Simulation summary

Crystal, Symmetry, Method, Relative area of the {0001} form in the equilibrium morphology [%]
NiAs-type ZrTe, "P63/mmc, hexagonal", r2SCAN+rVV10, 2.3